{"compound": "outward migration of C at the γ-TiAl(110) surface with Al termination", "system": "indices of the four-atom cell, 1.5 C atoms/nm², from its most stable site up to 2.15 Å deep to that on the surface", "method": "BEEF-vdW + harmonic transition-state theory on rescaled rev-vdW-DF2 geometries and vibrations", "remark": "not checked against measurements", "log10 of the rate constant in s⁻¹ (200 °C)": -10.0, "log10 of the rate constant in s⁻¹ (300 °C)": -6.0, "log10 of the rate constant in s⁻¹ (400 °C)": -3.1}
{"compound": "the reaction HCOOH* → CHOH* + O* on Ir(111) precovered with 1.9 (Cp) per nm²", "system": "1.61 nm² cell", "method": "optB88-vdW//rev-vdW-DF2", "remark": "the same calculation in rev-vdW-DF2 missed its lab check on clean surfaces' barriers; the layer has a lower arrangement that the search missed; any barrier to entering the layer is left out", "energy of the transition state relative to the gas-phase reactant [eV]": 0.15}
{"compound": "vanadium interstitial in amorphous Ru50Ti50", "system": "geometry-optimized from the largest cavities, site average", "method": "PBEsol on r2SCAN geometries", "remark": "the same calculation in r2SCAN missed its lab check; a learned potential made the glass; other atoms move most in some hops; single hops understate the barrier to diffusion", "barrier of the easiest single hop [eV]": 1.13}
{"compound": "NH2 adsorbed on α-cristobalite SiO2(101) with 4.9 Cl per nm²", "system": "coverage 0.61 per nm², intact", "method": "r2SCAN+rVV10", "remark": "not checked against measurements; at best metastable, as a reacted form is lower in r2SCAN+rVV10", "adsorption energy (negative if bound) [eV]": -0.35}
{"compound": "tetragonal Mo2N", "space_group": "I41/amd, tetragonal", "system": "interstitial zinc (Zn_i) diffusion", "method": "r²SCAN", "Bader charge of Zn (at the transition state) [e]": -0.45, "magnetic moment of Zn (at the transition state) [μB]": 0, "relaxation volume (at the transition state) [Å³]": 20.8, "shortest Zn-Mo distance (at the transition state) [Å]": 2.33, "shortest Zn-N distance (at the transition state) [Å]": 2.89}
{"compound": "monoclinic HfO2", "system": "defect pair of zirconium at the hafnium position and strontium at the hafnium position (Zr_Hf–Sr_Hf), charge -1, spin 1/2, about C1 symmetry, nucleus: Hf with 7 O at 2.03 to 2.28 Å, 3.89 Å from the atom with the most spin", "method": "PBEsol on HSE06 geometries", "net spin on the atom (in its Voronoi cell) [electrons]": 0.008}
{"compound": "antiferrodistortive SrTiO3", "system": "platinum at the titanium position (Pt_Ti), μ_tot(q = +1) = 1 μB, μ_tot(q = 0) = 0 μB", "method": "r2SCAN + one-dimensional multiphonon theory with HSE06 coupling", "remark": "depends on the cell's size; may include a distortion of the host itself; other routes probably dominate; such values missed their lab check badly, and real capture can be far faster", "direct multiphonon capture cross-section at 300 K (electron capture at charge +1) [cm²]": 1.4e-21}
{"compound": "the reaction SiF4* → SiF3* + F* on Co/Si-terminated CoSi2(110)", "method": "r2SCAN+rVV10//rev-vdW-DF2", "remark": "not checked against measurements", "reaction energy (each species adsorbed separately) [eV]": -0.48}
{"compound": "rutile SnO2", "space_group": "P42/mnm", "system": "Mg on Sn's site, charge -1, 1 unpaired electron", "method": "GGA-PBEsol", "distance from Mg to O (the 2 nearest O) [Å]": 2.07, "distance from Mg to O (the 3rd to 6th nearest O) [Å]": 2.08}
{"compound": "wurtzite GaN", "space_group": "P63mc", "system": "Mn on Ga's site next to P on N's site, charge +1, spin 3/2, about Cs symmetry, nucleus: P with 1 Mn at 2.21 Å and 3 Ga at 2.25 to 2.26 Å, part of the defect, 2.21 Å from the atom with the most spin", "method": "HSE", "remark": "the isotropic part lacks core polarization", "isotropic ³¹P hyperfine coupling a [MHz]": -53.9, "axial ³¹P hyperfine coupling b (A∥ = a + 2b) [MHz]": -24.0}
{"compound": "reaction SiHCl3* → SiCl3* + H* on Co/Si-terminated CoSi(100) precovered with 1.9 (Cp) per nm²", "system": "1.56 nm² of surface per periodic cell", "method": "harmonic transition-state theory on RPBE//rev-vdW-DF2", "remark": "may be too fast, as any rise to the separated fragments isn't counted; the reactant is unbound in this method, so this means little", "log10 of the forward rate constant in s⁻¹ (200 °C)": 4.6, "log10 of the forward rate constant in s⁻¹ (300 °C)": 6.0, "log10 of the forward rate constant in s⁻¹ (400 °C)": 7.0}
{"compound": "D1a WNi4", "method": "r2SCAN + Boltzmann transport", "remark": "this method missed its lab check", "electron mean free path at 295 K, as ρλ over the phonon-limited resistivity (along a) [nm]": 4.57, "electron mean free path at 295 K, as ρλ over the phonon-limited resistivity (along c) [nm]": 4.81, "current-weighted electron mean free path at 295 K (along a) [nm]": 5.22, "current-weighted electron mean free path at 295 K (along c) [nm]": 5.40}
{"compound": "amorphous SiO2 on amorphous InGaZnO4", "system": "O atom (bonded to 1 H at 0.96 Å, 2 Zn at 2.07 to 2.16 Å and 1 In at 2.32 Å; bonded to the added H; 2.7 Å into the amorphous InGaZnO4 from the interface) at an O vacancy with added H (charge +3; 3.0 Å into the amorphous InGaZnO4 from the interface) in a stack", "method": "PBEsol ΔSCF on HSE06 geometries", "remark": "atoms' shifts narrowly missed their lab check; one small model of the interface; includes a wider rearrangement of the stack; an unsure alignment; atoms move off their sites; the passivant doesn't stay bonded at the defect", "core-level O 1s binding-energy shift (relative to the same atom without the defect) [eV]": 1.70, "initial-state part of the O 1s shift (relative to the same atom without the defect) [eV]": 0.99, "final-state (screening) part of the O 1s shift (relative to the same atom without the defect) [eV]": 0.71}
{"compound": "In-Zn-O in the amorphous phase (In:Zn at. ratio 1:1)", "system": "In atom (bonded to 6 O at 2.07 to 2.31 Å), no defects, quench #6", "method": "r2SCAN with semicore states", "remark": "such values missed their lab check, which had only other elements; a learned potential made the glass", "quadrupole coupling C_Q of ¹¹⁵In [MHz]": -232}
{"compound": "WC", "space_group": "P-6m2", "system": "Ca migration by the vacancy mechanism, on W's site, paired with a vacancy of W", "method": "r²SCAN", "Bader charge of Ca (in the lowest state) [e]": 1.27, "magnetic moment of Ca (in the lowest state) [μB]": 0.11, "relaxation volume (in the lowest state) [Å³]": 5.4, "shortest Ca-C distance (in the lowest state) [Å]": 2.30, "shortest Ca-W distance (in the lowest state) [Å]": 2.98}
{"compound": "In-Zn-O in the amorphous phase (In:Zn at. ratio 1:3)", "system": "Zn atom (bonded to 4 O; 3.83 Å from the defect) at an O vacancy (charge +2; the missing O was bonded to 2 In and 1 Zn; nearest metals In at 2.4 Å, In at 2.4 Å, Zn at 2.7 Å, Zn at 3.0 Å and Zn at 3.4 Å)", "method": "r²SCAN", "remark": "not checked against measurements; a learned potential made the glass; without the cell's charged background, about 0.2 eV higher per unit of positive charge; with the core hole its sign may differ", "initial-state Zn 1s binding-energy shift (relative to its element's mean in the defect-free film) [eV]": -0.10, "initial-state Zn 1s binding-energy shift (relative to the same atom without the defect) [eV]": -0.17}
{"compound": "antipolar orthorhombic (Pbca) HfO2 with Gd on 6.25% of the cation sites and compensating vacancies on 1.56% of the O sites", "system": "clamped to the polar phase's (111) plane at 0% biaxial strain, in its own lowest orientation, one quasi-random Hf30Gd2O63 cell", "method": "r2SCAN+rVV10", "remark": "not checked against measurements", "shortest edge of the pseudocubic cell [Å]": 5.043, "middle edge of the pseudocubic cell [Å]": 5.075, "longest edge of the pseudocubic cell [Å]": 5.231}
{"compound": "a shorted capacitor of polar (Pca21) Hf0.5Zr0.5O2 (111) between Ir(111) electrodes", "system": "6 cation planes thick, ordered alloy, fcc Ir strained to fit the film, abrupt single-domain model, polarization counted from cubic fluorite, polarized from bottom to top, with one O vacancy in the outermost layer at the top interface, one per 45 Å², neutral cell, planes counted from the interface that the polarization points away from", "method": "r2SCAN+rVV10", "remark": "not checked against measurements", "mean cation Bader charge in cation plane 1 [e]": 2.60, "mean cation Bader charge in cation plane 2 [e]": 2.67, "mean cation Bader charge in cation plane 3 [e]": 2.67, "mean cation Bader charge in cation plane 4 [e]": 2.67, "mean cation Bader charge in cation plane 5 [e]": 2.67, "mean cation Bader charge in cation plane 6 [e]": 2.47}
{"compound": "stibnite (Sb2S3)", "system": "zinc in an interstitial position (Zn_i), Δμi = 0 for all elements, relative to the elemental phases", "method": "HSE", "remark": "a lower state may be missing; not checked against measurements", "formation energy with Fermi level in mid gap [eV]": -0.51, "most stable charge with Fermi level in mid gap [e]": 2, "formation energy with Fermi level at valence band top (charge +2) [eV]": -2.35, "formation energy with Fermi level at valence band top (charge 0) [eV]": -0.14}
{"compound": "Si2H6* → 2 SiH3* reaction on silicon-terminated tetragonal MoSi2(112) precovered with 19.4 molybdenum atoms per nm²", "system": "1.24 nm² of surface per periodic cell", "method": "harmonic transition-state theory on r2SCAN+rVV10//rev-vdW-DF2", "remark": "the same calculation in rev-vdW-DF2 missed its lab check on clean surfaces' barriers; the surface itself rearranges; an adsorbed state may be short-lived; the layer rearranges into a lower form than its reference; the path may rise further; only an estimate, as no saddle converged; further bonds break past the saddle", "log10 of the backward rate constant in s⁻¹ (300 °C, per site at unit coverages)": -11.3}
{"compound": "Sc replacing one Rh atom at a depth of 0.8 Å in Si-terminated RhSi(011) (MnP structure)", "system": "indexed with b < a < c, Sc off-site after relaxation", "method": "r2SCAN+rVV10 on rescaled rev-vdW-DF2 geometries", "remark": "the same calculation in rev-vdW-DF2 missed its lab check on pure metals", "substitution energy (Sc taken from solid Sc, Rh returned to solid Rh) [eV]": 0.62, "segregation energy (from the like site 3.3 Å deep, negative if this site is favored) [eV]": -0.40}
{"compound": "aqueous-phase [Ce(C6H15NO3)(H2O)5]3+", "system": "capped square antiprismatic, doublet, ligand bound by 3 alcohol OH and 1 amine N, protonated at coordinated alcohol O ×3; ligand, in any protonation state: triethanolamine", "method": "ωB97M-V/SMD//B3LYP-D4 with no outer waters", "intrinsic atomic orbital charge on Ce [e]": 1.45, "intrinsic atomic orbital charge on the triethanolamine ligand [e]": 0.73, "mean intrinsic atomic orbital charge per water ligand [e]": 0.16, "intrinsic atomic orbital charge on the most positive H [e]": 0.428, "spin population on Ce": 1.01}
{"compound": "reaction IrF6* → IrF5* + F* on Si-terminated IrSi(011) (axes b < a < c) precovered with 3.8 N(CH3)2 per nm²", "system": "1.57 nm² of surface per periodic cell", "method": "harmonic transition-state theory on RPBE//rev-vdW-DF2", "remark": "the layer rearranges into a higher form than its reference, and a lower one may exist; may be too fast, as any rise to the separated fragments isn't counted", "log10 of the forward rate constant in s⁻¹ (200 °C)": 4.4, "log10 of the forward rate constant in s⁻¹ (300 °C)": 5.8, "log10 of the forward rate constant in s⁻¹ (400 °C)": 6.8}
{"compound": "hexagonal La2O3", "space_group": "P-3m1, trigonal", "system": "defect pair of yttrium at the lanthanum position and silicon at the lanthanum position (Y_La–Si_La), charge 0, spin 1/2, about Cs symmetry, nucleus: O with 1 Y at 2.19 Å and 3 La at 2.35 to 2.43 Å, 2.19 Å from the atom with the most spin, mean of 2 alike", "method": "DD-PBE0 on HSE06 geometries", "remark": "this charge is never the stable one", "isotropic ¹⁷O hyperfine coupling a [MHz]": -4.25, "axial ¹⁷O hyperfine coupling b (A∥ = a + 2b) [MHz]": -4.75, "quadrupole coupling eQVzz/h of ¹⁷O [MHz]": 0.83, "net spin on the atom (in its Voronoi cell) [electrons]": 0.077}
{"compound": "zinc-blende GaAs", "space_group": "F-43m", "system": "Os on Ga's site, charge 0, spin 1/2, about C3v symmetry, nucleus: Ga with 4 As at 2.45 to 2.46 Å, 4.09 Å from the atom with the most spin, mean of 3 alike", "method": "r2SCAN on HSE06 geometries", "remark": "sensitive to the k-mesh", "net spin on the atom (in its Voronoi cell) [electrons]": 0.037}
{"compound": "the fourth transition state in the aqueous cleavage of the Si-O bond of Si(NH2)2(OH)-OSiH3 (a cluster model of silicon oxynitride) by H2F3⁻", "system": "3 further explicit waters, etchant at 1 mol/L, associative path; at this point: Si-O breaks", "method": "B3LYP-D4/C-PCM", "Si-O distance (bond to the leaving group) [Å]": 2.842, "magnitude of the imaginary frequency [cm-1]": 112}
{"compound": "HfF4(100) with one added HfF4 unit", "system": "reaction Hf(OCH3)2* + F* + Si(CH3)3(OCH3)(g) → Hf(OCH3)3* + SiF(CH3)3(g) at the added Hf atom (originally bonded to 6 F), 1.52 nm² cell", "method": "HSE06-D3(BJ)//r2SCAN+rVV10", "remark": "not checked against measurements", "reaction energy of the ligand's uptake [eV]": -0.51}
{"compound": "β-Ga2O3", "system": "rhodium at the gallium position (Rh_Ga), 6-coordinate Ga site, mean Ga–O bond length 2.00 Å, spin-only moments 1 μB (charge +1) and 0 μB (charge 0)", "method": "r2SCAN + one-dimensional multiphonon theory with HSE06 coupling", "remark": "the host also self-traps holes; from an extrapolated curve; such values missed their lab check badly, and real capture can be far faster", "direct multiphonon capture cross-section at 300 K (hole capture at charge 0) [cm²]": 6.4e-16}
{"compound": "Ni substituting for Mo adjacent to V_S in free-standing monolayer 2H-MoS2", "method": "rev-vdW-DF2", "remark": "not checked against measurements", "binding energy (positive if they attract) (between neutral defects) [eV]": 1.92}
{"compound": "bare InP(110)", "system": "surface In atom (bonded to H and 3 P; 0.1 Å below the adsorbate-free surface's top heavy atom) beside the adsorbed product of the step H2 → H* + H* (H2 dissociates at a bond to H), coverage 0.68 per nm²", "method": "HSE06 ΔSCF on r2SCAN+rVV10 geometries", "remark": "its lab check passed, but had no case like this; its calibration, in a metal, may not carry over; the product may have lower forms", "core-level In 3d5/2 binding energy (from the vacuum level of the adsorbate-free surface, calibrated to one measured line) [eV]": 448.97}
{"compound": "otherwise clean Si(001)-2×1", "system": "reaction Ge2H5* → GeH2* + GeH3* (decomposition of an adsorbed fragment; the group's GeH3 moves to a surface Si atom that is bonded to its site, and its Ge atom bonds to a surface Si atom that is bonded to its site) at neighbouring atoms of two dimers in one row (Si-Ge2H5 and Si-H), 2.36 nm² cell", "method": "rev-vdW-DF2//r2SCAN+rVV10", "remark": "not checked against measurements; a state with two lone dangling bonds may have a lower, spin-polarized form; other bonds change too; the reference surface relaxed to a lower form", "reaction energy [eV]": 0.14}
{"compound": "clean MgO(100)", "system": "C atom (bonded to 2 C and F) of intact adsorbed hexafluorobutadiene, at a coverage of 0.71/nm²", "method": "PBEsol ΔSCF on r2SCAN+rVV10 geometries", "remark": "its lab check passed, but had no case like this; at best metastable, as a reacted form is lower", "core-level C 1s binding energy (from the vacuum level of the adsorbate-free surface, calibrated to one measured line) [eV]": 291.51}